Simulation summary

4H-SiC, Al<sub>Si</sub>-Si<sub>C</sub>, 4H, charge +1, sites Si[4 C, 1.88–1.89 Å] and C[4 Si, 1.89 Å]
functional: DFT (r2SCAN)
remark: such values missed their lab check
initial-state C 1s binding-energy shift from the perfect crystal (mean over 2 atoms 2.2 Å from the defect's centre, the lower in value of 2 sorts there): 0.33 eV
initial-state C 1s binding-energy shift from the perfect crystal (one atom 2.2 Å from the defect's centre, the higher in value of 2 sorts there): 0.40 eV
initial-state C 1s binding-energy shift from the perfect crystal (mean over 4 atoms 3.5 Å from the defect's centre, the lower in value of 2 sorts there): 0.27 eV
initial-state C 1s binding-energy shift from the perfect crystal (one atom 3.5 Å from the defect's centre, the higher in value of 2 sorts there): 1.14 eV
initial-state C 1s binding-energy shift from the perfect crystal (one atom 4.3 Å from the defect's centre): 0.58 eV
initial-state C 1s binding-energy shift from the perfect crystal (mean over 2 atoms 4.4 Å from the defect's centre): 0.56 eV